Calculated properties

crystal & symmetry & method & remark & result \\
\hline
intermetallic Ti$_{3}$Mn$_{2}$Rh & P4/mmm, tetragonal & DFT (r2SCAN) & metallic, and in good metals electrons carry most of the heat & bulk-to-shear modulus ratio 2.39; speed of longitudinal sound waves 5.90 km s⁻¹; shear-wave speed c$_{s}$ 3.06 km s⁻¹; average elastic wave velocity v$_{m}$ 3.42 km s⁻¹; T$_{Debye}$ 426 K; κ$_{min}$ 1.2 W/m·K \\
MgZr4Zn3 & P4/mmm & DFT (r2SCAN) & - & mean net atomic charge of Mg from Bader analysis 1.34 e; mean net atomic charge of Zr from Bader analysis 0.74 e; mean net atomic charge of Zn from Bader analysis -1.44 e \\
CsOH·2H2O & Pca21 & DFT (r2SCAN) & - & C11 36.5 GPa; C12 18.3 GPa; C13 18.7 GPa; C22 30.6 GPa; C23 13.9 GPa; C33 30.9 GPa \\
LiAgO (lithium silver oxide) & I4/mmm, tetragonal & DFT (r2SCAN) & - & formation energy -1.12 eV/atom \\